r2SCAN shifted to the HSE06 gap gives orthorhombic RhSbS [#29] a refractive index n along [100] at λ = 589 nm of 5.25, a n (E ∥ b, λ = 589 nm) of 5.22 and a refractive index for 589 nm light polarised parallel to the c-axis of 5.25.
r2SCAN shifted to the HSE06 gap predicts that rhombohedral CaZrO3 [#148] has a refractive index at 589 nm (E ⊥ c) of 1.97 and a refractive index for 589 nm light polarised parallel to the c-axis of 1.89. When CaZrO3 (orthorhombic perovskite, Pnma) is measured, the refractive index is 2.05 (at 589 nm, least principal value) and the refractive index is 2.06 (at 589 nm, greatest principal value).
r2SCAN+rVV10 shifted to the HSE06 gap gives orthorhombic CaAgPaS4 [#74] a refractive index n along [100] at λ = 589 nm of 2.53, a n (E ∥ b, λ = 589 nm) of 2.64 and a refractive index for 589 nm light polarised parallel to the c-axis of 2.72.
r2SCAN shifted to the HSE06 gap predicts that tetragonal BaCuTeF [#129] has a refractive index at 589 nm (E ⊥ c) of 2.75 and a refractive index for 589 nm light polarised parallel to the c-axis of 2.48.
r2SCAN+rVV10 shifted to the HSE06 gap gives K3Ho3US8 [R-3m] a refractive index at 589 nm (E ⊥ c) of 2.18 and a refractive index for 589 nm light polarised parallel to the c-axis of 2.02.
r2SCAN shifted to the HSE06 gap predicts that monoclinic AmB4O8 [#15] has a refractive index at 589 nm nearly normal to the bc plane of 2.29, a n (E ∥ b, λ = 589 nm) of 2.47 and a RI at 589 nm (8° from the c axis) of 3.13.
r2SCAN+rVV10 shifted to the HSE06 gap gives Bi2SbS4Br [C2/m] a refractive index at 589 nm nearly normal to the ab plane of 3.88, a n (E ∥ b, λ = 589 nm) of 4.14 and a real part of the refractive index at 589 nm with the electric field 4° off the a axis of 4.49.
r2SCAN+rVV10 shifted to the HSE06 gap gives monoclinic GaUI4 [#12] a n (E ∥ b, λ = 589 nm) of 2.17, a refractive index at 589 nm nearly normal to the bc plane of 2.18 and a RI at 589 nm (3° from the c axis) of 2.37.
r2SCAN shifted to the HSE06 gap predicts that monoclinic NaLiSi2O5·2H2O [#15] has a RI at 589 nm (20° from the c axis) of 1.51, a n (E ∥ b, λ = 589 nm) of 1.51 and a real part of the refractive index at 589 nm with the electric field 27° off the a axis of 1.53. Measurements on it find a refractive index of 1.518 (silinaite, at 589 nm, greatest principal value).
r2SCAN+rVV10 shifted to the HSE06 gap predicts that triclinic LiGeTe2 [#2] has a n (λ = 589 nm, E at 23° to b) of 3.08, a refractive index at 589 nm nearly normal to the ab plane of 3.46 and a real part of the refractive index at 589 nm with the electric field 8° off the a axis of 3.74.
r2SCAN shifted to the HSE06 gap gives Cs2Al2Sb2O7 [P-3m1] a refractive index at 589 nm (E ⊥ c) of 1.83 and a refractive index for 589 nm light polarised parallel to the c-axis of 1.76.
r2SCAN shifted to the HSE06 gap+SOC gives Pb2IF3 [Cmcm] a refractive index n along [100] at λ = 589 nm of 2.23, a n (E ∥ b, λ = 589 nm) of 2.09 and a refractive index for 589 nm light polarised parallel to the c-axis of 2.20.
r2SCAN+rVV10 shifted to the HSE06 gap gives monoclinic Na3Ac2BiS6 [#12] a refractive index along c* at a wavelength of 589 nm of 2.43, a refractive index n along [100] at λ = 589 nm of 2.58 and a n (E ∥ b, λ = 589 nm) of 2.58.
r2SCAN shifted to the HSE06 gap+SOC predicts that tetragonal NaBiWMoO8 [#82] has a refractive index at 589 nm (E ⊥ c) of 2.34 and a refractive index for 589 nm light polarised parallel to the c-axis of 2.27.
r2SCAN shifted to the HSE06 gap gives rhombohedral Bi6SeO12 [#148] a refractive index at 589 nm (E ⊥ c) of 2.42 and a refractive index for 589 nm light polarised parallel to the c-axis of 2.60.
r2SCAN+rVV10 shifted to the HSE06 gap predicts that TaHSe2 [R3m] has a refractive index at 589 nm (E ⊥ c) of 3.61 and a refractive index for 589 nm light polarised parallel to the c-axis of 3.21.